Simulation summary

O₂ on Re_ML/Os(0001) (ε = -4.25%, θO = 3/4 ML) | BEEF-vdW (Quantum ESPRESSO, free layers: 2, layers: 4) (remark: may be unconverged) | work function before O2 arrives: 6.69 eV
Si hopping along Si¹⁺-Si²⁺-O at a Si(111)/SiO2 interface, model A (entry 15: Si-Si 2.33 Å, Si-O-Si 133°) | PET-MAD (a learned potential) | formation energy relative to the atom in crystalline Si: 3.01 eV | migration barrier: 1.16 eV
S-doped Cu Σ19(116) grain boundary (interstitial site 1 + large-volume substitutional site) with a vacancy at the small-volume site | PET-MAD (a learned potential, grain ang: 16, relaxed ang: 12) | segregation energy per defect: -0.484 eV | excess volume: 0.992 Å
Si hopping along C(for Si³⁺)-O-Si⁴⁺ at a Si(001)/SiO2 interface, model A (across 4: Si-O-Si 131°) | PET-MAD (a learned potential) | formation energy relative to the atom in crystalline Si: 2.57 eV | energy change in the hop: 1.93 eV
O–Si(IV)–O hopping pathway for aluminum at the interface between Si(001) and SiO₂ (structure B, around site no. 4, Si–O–Si bridges of 125° and 131°) | PET-MAD (a learned potential) | formation energy relative to the atom in crystalline Si: 0.445 eV | energy change in the hop: 1.61 eV
O on V–Cu–V(110) under -4.95% strain | r2SCAN (VASP) | O adsorption energy at 1/4 ML: -5.15 eV | O adsorption energy from 1/4 to 1/2 ML: -4.11 eV | O adsorption energy from 1/2 to 1 ML: -3.25 eV
Sb-for-Si substitution at plane 4, site 1 (4-fold coordinated by Si) in a-Ti₀.₅₀Si₀.₅₀-on-Si contact sample 17 | r2SCAN (VASP, relaxed) | segregation energy from the bulk: -0.322 eV | shift of the electron barrier: -0.634 eV | volume added by the dopant: 8.19 Å³
Se for Ge in plane 5 (site 3, with 1 Ge and 3 Si as neighbours) at a contact of amorphous Ti0.50(Si,Ge)0.50 on Si0.5Ge0.5, sample 4 | a tunnelling model on HSE06+SOC | log10 of the contact resistivity in Ω cm²: -9.36
boron impurity in a cavity of the amorphous Co₀.₅₀Si₀.₅₀ overlayer at its contact with the silicon substrate (site 1, neighbouring 1 Co and 3 Si, sample 1) | a tunnelling model on HSE06+SOC | log10 of the contact resistivity in Ω cm²: -9.05
reaction in which SiCl₂ inserts into the bond between ClH₂Si and chlorine | ωB97M-V (PySCF) | binding energy of the complex: 14.25 kJ/mol | insertion barrier: 46.25 kJ/mol | reaction energy: -122.80 kJ/mol
a (20-21) grain boundary in Ru with S in hole 1 | PET-MAD (a learned potential) | segregation energy per defect: -0.459 eV | boundary energy: 0.517 J/m² | excess volume: 0.507 Å
Si hopping along O-Sn(for Si⁴⁺)-O at a Si(001)/SiO2 interface, model A (around 1: Si-O-Si 118° and 132°) | PET-MAD (a learned potential) | formation energy relative to the atom in crystalline Si: 2.34 eV | energy change in the hop: -0.353 eV
C migration along Si¹⁺–O–Si⁴⁺ at the Si(110)/SiO₂ interface (model A, crossing 8, Si–O–Si angle 135°) | HSE06 (VASP, on relaxed structures) | formation energy relative to the atom in crystalline Si: 2.80 eV | energy change in the hop: 1.54 eV
oxygen on the (0001) face of hafnium subjected to -3% strain | r2SCAN (VASP, free layers: 2, layers: 4, spin orbit: False) | O adsorption energy at 1/4 ML: -6.41 eV | O adsorption energy from 1/4 to 1/2 ML: -6.17 eV | O adsorption energy from 1/2 to 1 ML: -5.35 eV | upright O vibration at 1/4 ML: 467 cm⁻¹
O* on the V(110)-supported Al monolayer | HSE06 (our DFT code, free layers: 2, k points: 12, layers: 4, vacuum ang: 17) | O adsorption energy at 1/4 ML: -4.15 eV | O adsorption energy from 1/4 to 1/2 ML: -4.09 eV | O adsorption energy from 1/2 to 1 ML: -4.54 eV | change in work function at 1/4 ML: 0.44 eV
As migration along Te–Si⁴⁺–O (Te replacing O) at the Si(111)/SiO₂ interface (model D, around site 14, Si–O–Si angles 133° and 164°) | PET-MAD (a learned potential) | formation energy relative to the atom in crystalline Si: 0.391 eV | energy change in the hop: 6.25 eV
As for Ge in the film (site 2, with 4 Ti, 1 Ge and 1 Si as neighbours) at a contact of amorphous Ti0.62(Si,Ge)0.38 on Si0.5Ge0.5, sample 2 | r2SCAN (VASP, relaxed) | segregation energy from the bulk: -1.34 eV | shift of the electron barrier: -0.0665 eV | volume added by the dopant: -0.588 Å³
lead hopping along O-Si⁴⁺-O at the +4.0%-strained Si(110)/SiO₂ interface (model A, around site 8, Si-O-Si bond angles of 129° and 153°) | r2SCAN (VASP, relaxed) | formation energy relative to the atom in crystalline Si: 2.05 eV | energy change in the hop: -0.764 eV
chemisorbed O on 1 ML of Tc on Pt-covered Pd(111) | r2SCAN (our DFT code) | O adsorption energy at 1/4 ML: -3.78 eV | O adsorption energy from 1/4 to 1/2 ML: -3.53 eV | O adsorption energy from 1/2 to 1 ML: -3.13 eV | change in work function at 1/4 ML: -0.20 eV | upright O vibration at 1/4 ML: 490 cm⁻¹
O migration along Si⁰–Si²⁺–O at the Si(001)/SiO₂ interface (model A, entry 28, Si–Si distance 2.35 Å, Si–O–Si angle 141°) | PET-MAD (a learned potential) | energy change in the hop: 4.82 eV | migration barrier: 4.99 eV
Se_Si in the film at the a-Ti₀.₅₀Si₀.₅₀/Si interface (wide sample 4, site 5, coordination: 6 Ti, 2 Si) | r2SCAN (VASP, relaxed, force limit: 0.01) | segregation energy from the bulk: -1.96 eV | shift of the electron barrier: 0.0218 eV | volume added by the dopant: 4.29 Å³
atomic oxygen on an Ir monolayer on Rh/Ir(111) | BEEF-vdW (Quantum ESPRESSO) | O adsorption energy at 1/4 ML: -1.45 eV | O adsorption energy from 1/4 to 1/2 ML: -1.19 eV | O adsorption energy from 1/2 to 1 ML: -0.373 eV | upright O vibration at 1/4 ML: 455 cm⁻¹
As-for-Ge substitution at plane 2, site 2 (4-fold coordinated by Ge) in a-Ti₀.₅₀Ge₀.₅₀-on-Ge contact sample 1 | HSE06+SOC | segregation energy from the bulk: -0.676 eV | shift of the electron barrier: -0.226 eV
a Σ13(510) grain boundary in W with B in hole 1 and P for its roomy atom | r2SCAN (our DFT code, on a learned potential's structure) | specific resistance: 1.120 fΩ m²